According to PBEsol, CsRbMgI4 (I4mm) has a formation energy of -1.51 eV/atom.
At the SCAN level, Sb$_{3}$As (#166) shows a formation energy of 0.03 eV/atom.